{"formula": "amorphous ternary oxide containing indium and zinc in a mole ratio of 2 to 1", "case": "O atom (bonded to 1 In and 2 Zn; 3.78 Å from the defect) at interstitial H (charge +1; as a hydroxyl; nearest metals Zn at 2.3 Å, In at 2.6 Å, In at 2.7 Å, In at 2.7 Å and In at 2.8 Å)", "xc": "LAK on r2SCAN geometries", "remark": "such values missed their lab check; a learned potential made the glass; the structure isn't a minimum in HSE06", "NQCC C_Q for ¹⁷O [MHz]": 4.23}
{"formula": "reaction in water of the HF2⁻ anion with the silicon nitride model compound Si(NHSiH3)2(OH)-NHSiH3 to break the Si–N bond", "case": "microsolvated by 3 extra waters, 1 mol/L etchant, associative route", "xc": "ωB97M-V/SMD//B3LYP-D4", "remark": "this method missed its lab check", "electronic energy of the adduct (third intermediate) referenced to the infinitely separated reactants [kJ mol⁻¹]": -79.8}
{"formula": "Ge dangling bond with two Ge and one O back bonds near the Ge(001)/SiO2 interface", "case": "0.6 Å into the Ge from interface 1, total charge 0, reaction: Ge• + HCl → Ge-Cl + H", "xc": "RPBE", "remark": "one path at one site in one model; an end point may not be fully relaxed; may include a change elsewhere in the stack; not checked against measurements", "reaction energy for infinitely separated reactants and products [eV]": 2.54}
{"formula": "bare α-quartz SiO2(0001), closed by siloxane bridges", "case": "etch step (*O)2SiF2 + HF(g) + HF(g) → (*O)SiF3 + *OH + HF(g) (HF breaking the Si-O back bond, with a second HF as the proton's relay; once the site has reacted with 2 HF), 1.44 nm² cell", "xc": "transition-state theory on HSE06-D3(BJ)//r2SCAN+rVV10 with a ωB97M-V cluster correction", "remark": "r2SCAN+rVV10 missed its lab check on barriers", "log₁₀ of the surface reaction rate constant k (s⁻¹) from the adsorbed state at 25 °C": -3.0, "log₁₀ of the surface reaction rate constant k (s⁻¹) from the adsorbed state at 250 °C": 3.1, "log₁₀ of the surface reaction rate constant k (s⁻¹) from the adsorbed state at 600 °C": 6.3}
{"formula": "solute P at the coherent Ir(111)/Ru(0001) heterointerface", "case": "on the Ir site 1.1 Å from the interface, 1 solute atom per 0.77 nm², 1:1 surface cell match, 0° rotation, Ru strained by 0.5% and 0.5%", "xc": "DFT (r2SCAN)", "remark": "not checked against measurements; an idealized interface, with no sites tried inside the Ru", "segregation energy relative to a substitutional site in bulk Ir (negative = favorable segregation) [eV]": -0.05}
{"formula": "MgO", "sg": "Fm-3m", "case": "pair made of a boron-for-magnesium substitution and a sodium-for-magnesium substitution, charge +1, spin 1/2, about C1 symmetry, nucleus: Mg with 6 O at 2.02 to 2.15 Å, 2.02 Å from the atom with the most spin", "xc": "DD-PBE0 on HSE06 geometries", "remark": "the isotropic part lacks core polarization", "isotropic part of the ²⁵Mg hyperfine tensor [MHz]": 3.55, "anisotropic ²⁵Mg hyperfine coupling constant b (A∥ = a + 2b) [MHz]": -0.45}
{"formula": "Ru(CO)4 adsorbed on Ru/Si-terminated CsCl-type RuSi(110) precovered with 16.5 Ru per nm²", "case": "0.97 nm² cell", "xc": "rev-vdW-DF2", "remark": "the program warned about an electronic state; an adsorbed state may be short-lived; it may split as it lands", "minimum Ru-Ru bond length between adsorbate and surface [Å]": 2.77, "shortest interfacial C–Ru bond, adsorbate C to surface Ru [Å]": 1.92, "shortest interfacial O–Ru bond, adsorbate O to surface Ru [Å]": 2.02, "length of the longest Ru-C bond within the adsorbed species [Å]": 2.48, "length of the longest C-O bond within the adsorbed species [Å]": 1.28, "Ru–O bond length in the adsorbate [Å]": 2.29}
{"formula": "bilayer of MoSSe (S-Mo-Se from the bottom) on MoSSe (Se-Mo-S from the bottom) with its upper layer shifted 5/12 of the cell's long diagonal from AbA AbA stacking", "case": "under a vertical pressure of 2 GPa, sites lettered from the bottom, anions in capitals, AbA BcB is at 1/3", "xc": "r2SCAN+rVV10", "remark": "not checked against measurements", "generalized stacking fault energy (enthalpy) relative to AbA BcB [meV per unit cell]": 15.50, "distance from the top atomic plane of the lower layer to the bottom atomic plane of the upper layer [Å]": 2.915, "change in electrostatic potential from the bottom vacuum to the top vacuum [mV]": -63.5}
{"formula": "gas-phase dissociation GaCl2(hfac)⁻ → GaCl(hfac)⁻ + Cl", "case": "hfac: hexafluoroacetylacetonato", "xc": "ωB97M-V//ωB97X-D3(BJ)", "remark": "not checked against measurements", "dissociation energy at 0 K [eV]": 3.90}
{"formula": "hexagonal GaN", "case": "pair made of a cadmium-for-gallium substitution and a gallium monovacancy, total magnetization (μB): 3 for q = -1, 2 for q = -2", "xc": "HISS + one-dimensional multiphonon theory with HSE06 coupling", "remark": "the spin is unsure; the pair isn't bound at some charges; from an extrapolated curve; such values missed their lab check badly, and real capture can be far faster", "electron trapping cross-section at 300 K, direct multiphonon mechanism, trap charge -1 before capture [cm²]": 2e-24}
{"formula": "hydroxylated bixbyite In2O3(111) with 3.4×10¹⁴ cm⁻² bridging OH groups", "case": "reaction O-GaCl2* + H2O → O-GaCl(OH)* + HCl (co-reactant's ligand exchange; following O-H* + GaCl3 → O-GaCl2* + HCl; the grafted Ga is bonded to one O and one OH of the surface), 1.78 nm² surface cell", "xc": "transition-state theory on rev-vdW-DF2//r2SCAN+rVV10", "remark": "r2SCAN+rVV10 missed its lab check on barriers; a lower path may exist; the barrier may be largely the molecule's release from another site; the products lie above the transition state", "log10 k (s⁻¹) for barrier crossing from the adsorbed state, 400 °C": 5.5}
{"formula": "amorphous ternary oxide containing indium and gallium in a mole ratio of 2 to 1", "case": "In atom (bonded to 5 O; 3.51 Å from the defect) at interstitial H (charge -1; as H on metal; nearest metals Ga at 1.5 Å, In at 2.5 Å, Ga at 2.6 Å, Ga at 3.1 Å and In at 3.4 Å)", "xc": "HSE06 on r2SCAN geometries", "remark": "such values missed their lab check, which had only other elements; a learned potential made the glass; usually not the lowest form at this charge; includes a lasting rearrangement of the glass", "¹¹⁵In quadrupolar coupling constant C_Q [MHz]": 309}